{"compound": "AuZn5", "space_group": "P-62m", "system": "biaxially strained by -1.5% in the (0001) plane", "method": "GGA-PBEsol", "remark": "without LO-TO splitting", "maximum zone-center phonon frequency (no LO-TO splitting) [cm-1]": 198}
{"compound": "Cs2NaRhI4Br2", "space_group": "C2/m", "system": "with the lattice vectors of Rb2NaRhI4Br2", "method": "r²SCAN+D3(BJ)", "remark": "without LO-TO splitting", "maximum zone-center phonon frequency (no LO-TO splitting) [cm-1]": 245}
{"compound": "Sc2ZrIn", "space_group": "Pmm2", "method": "PET-OMat-S (machine-learned potential)", "remark": "without LO-TO splitting", "maximum zone-center phonon frequency (no LO-TO splitting) [cm-1]": 210}
{"compound": "ZnAg2TiS4", "space_group": "I-4", "method": "MACE-MPA-0 (machine-learned potential)", "remark": "without LO-TO splitting", "maximum zone-center phonon frequency (no LO-TO splitting) [cm-1]": 366}
{"compound": "MgLa2", "space_group": "Cmcm", "system": "biaxially strained by +1% in the (001) plane", "method": "r²SCAN", "remark": "without LO-TO splitting", "maximum zone-center phonon frequency (no LO-TO splitting) [cm-1]": 197}
{"compound": "Zn5SSe3Te", "space_group": "R3m", "method": "SevenNet-l3i5 (machine-learned potential)", "remark": "without LO-TO splitting", "maximum zone-center phonon frequency (no LO-TO splitting) [cm-1]": 296}
{"compound": "Hg2GeSiAs4", "space_group": "I-4", "system": "ε_[001] = -1%, uniaxial", "method": "SOGGA", "remark": "without LO-TO splitting", "maximum zone-center phonon frequency (no LO-TO splitting) [cm-1]": 371}
{"compound": "CsZnSb", "space_group": "P6_3/mmc", "method": "GGA-PBEsol", "remark": "without LO-TO splitting", "maximum zone-center phonon frequency (no LO-TO splitting) [cm-1]": 202}
{"compound": "Cu8PdPt", "space_group": "P4/m", "system": "with the lattice vectors of Ir8PdPt", "method": "GGA-PBEsol", "remark": "without LO-TO splitting", "maximum zone-center phonon frequency (no LO-TO splitting) [cm-1]": 156}
{"compound": "2H-CrS2", "space_group": "P6_3/mmc", "system": "strained +3.6% in shear between [11-20] and [0001]", "method": "PET-MAD-S 1.6+D3(BJ) (machine-learned potential)", "remark": "without LO-TO splitting", "maximum zone-center phonon frequency (no LO-TO splitting) [cm-1]": 507}
{"compound": "ordered Cd0.75Hg0.25Te", "space_group": "R3m", "system": "ε_[1-100] = +0.75%, uniaxial", "method": "GGA-PBEsol", "remark": "without LO-TO splitting", "maximum zone-center phonon frequency (no LO-TO splitting) [cm-1]": 154}
{"compound": "LiCd2GaO4", "space_group": "I-42m", "system": "with the lattice vectors of LiZn2GaO4", "method": "GGA-PBEsol", "remark": "without LO-TO splitting", "maximum zone-center phonon frequency (no LO-TO splitting) [cm-1]": 698}